With r2SCAN on r2SCAN+rVV10 geometries, we obtain for the adsorbed product of the step GaMe3 → GaMe2* + Me* on pristine Ta(110) (0.81 nm⁻² coverage) (remark: the product may have lower forms) a work function after adsorption of 4.25 eV.

Calculations on In at the Hf position in hafnium oxide [Pca2$_1$, No. 29] (charge +1, spin 1, about C1 symmetry, nucleus: Hf with 7 O at 2.04 to 2.21 Å, 2.18 Å from the atom with the most spin) with HSE06 hybrid DFT (remark: a lower, rearranged state exists; the electron may be partly the host's own; the isotropic part lacks core polarization) yield a ¹⁷⁷Hf HFC principal value A$_{ii}$ (lowest in magnitude) of -9.15 MHz, a ¹⁷⁷Hf A-tensor eigenvalue of intermediate magnitude of -9.79 MHz and a largest-magnitude principal value of the ¹⁷⁷Hf hyperfine tensor of -10.5 MHz.

Calculations on one impact of a neutral 25 eV Ar atom on α-quartz SiO2(0001) with 9.7 geminal silanols per nm², after 6.3 exchanges per nm² of OH for Cl (incident along the normal, aimed at a point 0.1 Å from the highest Si atom, on a line that passes 1.97 Å from Cl 2.7 Å above the top and 1.32 Å from H 1.7 Å above the top, slab at 0 K, depths below the host's highest atom, negative above it) with r2SCAN molecular dynamics (remark: the total energy wasn't well conserved; one trajectory, not a mean) yield an E$_k$(projectile) at t = 1.2 fs of 25.01 eV, an E$_k$(projectile) at t = 7.1 fs of 24.92 eV, an E$_k$(projectile) at t = 13 fs of 24.47 eV, an E$_k$(projectile) at t = 19 fs of 23.18 eV, an E$_k$(projectile) at t = 25.1 fs of 21.69 eV and an E$_k$(projectile) at t = 31.4 fs of 21.54 eV.

Calculations on a Ga dangling bond (backed by three N) with added SH near the interface of HfO2 on GaN(0001) (0.7 Å into the GaN from interface 1, the Ga face, (0001), of GaN against HfO2) with HISS (remark: one site in one model; a metastable level in HSE06; a lower structure may be missing; the passivant also bonds to other atoms; its depth differs with its charge; the same calculation in HSE06 missed its lab check) yield a thermodynamic charge transition level ε(+2/+1) referenced to the GaN valence band maximum of 2.06 eV and a thermodynamic charge transition level ε(+1/0) referenced to the GaN valence band maximum of 0.62 eV.

With HSE06 hybrid DFT, we obtain for oxygen interstitial defect in a-In-Zn-O, In/Zn = 1/3 (at a site where it rests at charge 0 as a peroxide ion, with O bonded to Zn at 2.01 Å, Zn at 2.09 Å, In at 2.21 Å, and O bonded to Zn at 1.97 Å, In at 2.15 Å) (remark: a learned potential made the glass; not checked against measurements, and a related check on crystals missed; a single hole may be bound too weakly; one site in one model) an effective two-electron correlation energy (U_eff) of -1.03 eV.

With TASK on r2SCAN+rVV10 geometries, we obtain for a shorted capacitor of polar (Pca21) Hf0.5Zr0.5O2 (001) between Mo(110) electrodes (8 cation planes thick, ordered alloy, bcc Mo strained to fit the film, abrupt single-domain model, polarization counted from cubic fluorite, with Ti in place of the metal of the electrode's first plane at its top interface, polarized toward the top interface) (remark: not checked against measurements; a band edge is near the Fermi level in r2SCAN+rVV10, so carriers may spill into the film; electrons in the film probably pin an interface's barrier) a top-interface electron Schottky barrier shift with respect to the unmodified interface of -1.40 eV.

Calculations on C at the O position neighboring interstitial H in HZO [Pc, No. 7] (at an O site coordinated by 1 Hf and 2 Zr (mean distance 2.11 Å), magnetic moment 0 μB in charge state +3 and 1 μB in charge state +2, metastable configuration in charge state +2) with HSE06 hybrid DFT (remark: it has rearranged away from the named sites; one charge is never the lowest (negative U)) yield an offset ΔQ of the potential energy curve minima for charge states +3 and +2 of 4.10 amu^½ Å and a largest atom displacement on changing charge state, +3/+2 of 0.44 Å.

With r2SCAN meta-GGA, we obtain for N at the O position neighboring Y at the Al position in alpha-alumina (charge state +1) a Bader charge of one O atom 2.6 Å from the defect center (higher value of the 2 types at that distance) of -1.14 e, a Bader charge on a single O atom at 2.7 Å from the defect centre, the lower of 2 distinct values there of -1.67 e, a Bader charge of one O atom 2.7 Å from the defect center (higher value of the 2 types at that distance) of -1.60 e, a Bader charge on a single O atom at 2.8 Å from the defect centre, the lower of 2 distinct values there of -1.68 e, a Bader charge of one O atom 2.8 Å from the defect center (higher value of the 2 types at that distance) of -1.60 e and a QTAIM charge of a single O atom 2.9 Å away from the defect centre of -1.67 e.

Calculations on tetragonal-phase Hf$_{0.5}$Zr$_{0.5}$O$_2$ (P42/nmc) with substitutional nitrogen on 3.12% of the anion sublattice and 1.56% of oxygen sites left empty as compensating vacancies (epitaxially strained to the (111) plane of the polar phase at -2% biaxial strain, in its own lowest-energy orientation, single Hf$_{16}$Zr$_{16}$O$_{61}$N$_2$ SQS) with r2SCAN+rVV10 (remark: this method missed its lab check; the tetragonal cell is distorted, and is tetragonal only on average; linear only in small fields; functionals disagree widely) yield a mean static k value at fixed strain of 38.2, an out-of-plane static permittivity at fixed strain, fourfold axis about 55° from the film normal of 49.7, a smallest principal component of the clamped static dielectric tensor of 19.3, an intermediate principal clamped static permittivity ε^S of 34.6 and a largest principal static dielectric constant at fixed strain of 60.6.

Calculations on a P vacancy near the interface of pseudomorphic In0.5Ga0.5As on InP(001) (5.2 Å into the InP from interface 1, at a site bonded to 4 In) with HSE06 hybrid DFT (remark: one site in one model; this method missed its lab check) yield an isotropic hyperfine coupling constant A$_{iso}$ of the 115In nucleus with the most spin density, charge state 0 of 3291.8 MHz.

Calculations on Sc at the Zr position in monoclinic zirconia (charge 0, spin 1/2, about C1 symmetry, nucleus: O with 2 Zr at 2.02 to 2.13 Å and 1 Sc at 2.06 Å, 2.79 Å from the atom with the most spin) with HSE06 hybrid DFT (remark: a lower, rearranged state exists) yield an isotropic ¹⁷O hyperfine constant A$_{iso}$ of -4.79 MHz, a ¹⁷O dipolar hyperfine coupling T (A∥ = a$_{iso}$ + 2T) of -4.70 MHz, a ¹⁷O quadrupole coupling constant of 0.58 MHz, an electric field gradient asymmetry parameter of 0.41, a local spin population from Voronoi analysis of 0.026 electrons and a net s-electron spin within the atom's projector augmented-wave sphere of 0.001 electrons.

With HSE06 on r2SCAN geometries, we obtain for an O atom (of a hydroxyl; neighbours Ga at 1.90 Å (which has 4 O), In at 2.25 Å (6 O); H at 0.979 Å; 0.98 Å from the defect) at interstitial H (charge -1; as a hydroxyl; nearest metals Ga at 2.5 Å, In at 2.6 Å, In at 2.6 Å, Ga at 2.6 Å and In at 3.1 Å) in non-crystalline In–Ga–Zn oxide with [In]:[Ga]:[Zn] = 3:1:1 (remark: such values missed their lab check; a learned potential made the glass; metals trap two of the electrons, and in HSE06 such forms are almost never as stable as charge +1) a nuclear quadrupole coupling constant C_Q of ¹⁷O of -6.03 MHz and a quadrupolar asymmetry parameter η$_Q$ of 0.51.

With DFT (PBEsol), we obtain for a single Ag adatom on single-layer MoS$_2$ with its in-plane lattice constant expanded by 1.5% in both directions (remark: the same calculation in r2SCAN+rVV10 missed its lab check on barriers) a lowest hopping diffusion barrier of 0.078 eV.

With DFT (PBEsol), we obtain for a single cobalt adatom at the B-type step edge, with its triangular microfacet, on zirconium (0001) (remark: the same calculation in r2SCAN+rVV10 missed its lab check on barriers; relaxed in another spin state, of nearly the same energy; functionals disagree on its spin) an ESB for descent by exchange (descent transition state relative to terrace transition state) of -0.118 eV.

Calculations on Hf diffusion by exchange with a vacancy in RuTi [Pm$\bar{3}$m, No. 221] (Ti sublattice, paired with V_Ti, rich limits at the elemental references or the onset of spontaneous vacancy formation, other compounds not considered) with r2SCAN meta-GGA (remark: this method missed its lab check; diffusion in real samples may be far faster) yield an activation energy of diffusion with equilibrium vacancies, Ru-rich of 4.84 eV and an activation energy of diffusion with equilibrium vacancies, Ti-rich of 6.53 eV.

With r2SCAN meta-GGA, we obtain for an O atom (neighbours Ga at 1.88 Å (which has 4 O), Ga at 1.98 Å (4 O), Zn at 2.10 Å (4 O), In at 2.18 Å (5 O); 2.41 Å from the defect) at an O vacancy holding one H (charge +1; as H on metal; the missing O was bonded to 2 In, 1 Ga and 1 Zn; nearest metals Ga at 1.6 Å, Zn at 2.1 Å, In at 2.4 Å, In at 2.5 Å and Ga at 3.2 Å) in non-crystalline In–Ga–Zn oxide with [In]:[Ga]:[Zn] = 4:1:1 (remark: such values missed their lab check; a learned potential made the glass) a nuclear quadrupole coupling constant C_Q of ¹⁷O of 1.85 MHz and a quadrupolar asymmetry parameter η$_Q$ of 0.50.

With transition-state theory on r2SCAN+rVV10, we obtain for the reaction Al-O + H2 → Al-H + H-O of one molecule with one Al-O bond in a-Zr$_2$Al$_2$O$_7$ (single site picked for low TS energy, d(Al–O) = 1.81 Å, attacked Al coordination 5 O, leaving O coordination 1 Al + 2 Zr, angles to the bond at that O = 101°, 125°) (remark: not checked against measurements; a learned potential made the glass; other bonds change too; may be several orders of magnitude too high; the search is unsure in glasses with a metal; the attacked bond doesn't fully break; no tunnelling or back reaction) an intrinsic rate constant at 25 °C with the molecule in place at the bond (log10 of the value in s⁻¹) of 0.6 and a decadic logarithm of the rate in s⁻¹, normalised per bond, with the dissolved molecules in equilibrium with 1 bar of gas at 25 °C of -17.5.

Calculations on CNH(ads) → CN(ads) + H(ads) on HfSi(210) (Si termination, b < c < a setting) with r2SCAN+rVV10//rev-vdW-DF2 (remark: not checked against measurements) yield a reaction energy for separately adsorbed reactants and products of 0.01 eV.

With PBE0-D3(BJ) on r2SCAN+rVV10 geometries, we obtain for the reaction B-O + HCl → B-Cl + H-O of one molecule with one B-O bond in amorphous Si$_{30}$B$_8$O$_{72}$ (borosilicate glass, 4 B : 15 Si) (attack on B in one BO3 unit, breaking a representative 1.37 Å bond to the O that bridges 1 B and 1 Si at 131°) (remark: the glass is a bond-switching model; the highest of 2 saddles) a calculated E$_g$(Γ) at the transition state of 7.08 eV.

With optB86b-vdW, we obtain for a bilayer of BiTeI (Te-Bi-I from the bottom) in AbC BcA stacking (stacking listed bottom to top, anions in uppercase) (remark: not checked against measurements; sensitive to the choice of valence shells) an interlayer sliding energy measured from the AbC AbC registry of 10.11 meV per unit cell and a spacing of the atomic planes bounding the van der Waals gap of 3.261 Å.

Calculations on BCl$_3$ on Pt(111) precovered with 0.25 ML O in fcc sites, (2×2) cell (non-dissociative adsorption, θ = 0.94 nm⁻²) with r2SCAN+rVV10 (remark: not checked against measurements; partly dissociated, with a bond stretched by over 18%; a bond of the surface opens) yield a ΔE$_{ads}$ (negative means binding) of -1.88 eV.

With RPBE on rescaled r2SCAN geometries, we obtain for cleavage through a sheet of In on Si sites in the (001) plane of MoSi2 [I4/mmm] (C11b structure, 2.44 In per nm² or 1 per 4 primitive cells of the plane, neutral cell, cut between atomic planes 1.33 Å apart, with Si outermost on both sides) (remark: not checked against measurements; may be of another magnetic state) a change in relaxed cleavage energy per indium atom (energy of segregation from the crystal to the cleaved surface, negative means embrittlement) of -2.57 eV, a relative shift of the relaxed separation work from the pure-crystal value of -22.7 % and a relaxed cleavage energy (sum over both faces) of 3.36 J m⁻².

With DFT (PBEsol), we obtain for W diffusion along the coincidence interface of Ir(111) with Ti-terminated TiN(111) (matched at 16:13 surface cells, rotated by 13.9°, TiN strained by 0.8% and 0.8%) (remark: the same calculation in r2SCAN missed its lab check; an idealized interface; metastable, as the host can rebuild around the defect) an Arrhenius activation energy for diffusion along [$\bar{1}$01], including any point-defect formation term of 4.67 eV, an Arrhenius activation energy for diffusion along [1$\bar{2}$1], including any point-defect formation term of 4.67 eV, an activation energy difference relative to bulk diffusion, along the easiest direction of -0.49 eV and an activation enthalpy of s·δ·D$_{gb}$ relative to volume diffusion, lowest-energy direction of -0.31 eV.

With r2SCAN meta-GGA, we obtain for Ce at the Si position in GeSi$_3$ [P$\bar{4}$m2, No. 115] (ordered alloy, 2g site coordinated by 2 Si and 2 Ge, mean distance 2.38 Å) (remark: the spin is unsure) an unpaired-spin count for q = +1 of 1, an unpaired-spin count for q = -1 of 1, an on-site magnetic moment of Ce in the +1 charge state, integrated over the PAW sphere of 0.91 μB and an on-site magnetic moment of Ce in the -1 charge state, integrated over the PAW sphere of 0.94 μB.